Simulation summary

Q: What does vdW-DF-cx give for Zn₆Ru₂Cd₃Ca (R3m) (remark: doubtful: it includes the strain energy of another functional's geometry)?
A: The energy of mixing ΔE_mix (reference states: Ca₂RuZn₃ and Cd₂RuZn₃, both in space group R3̄m) is -21.60 meV atom⁻¹.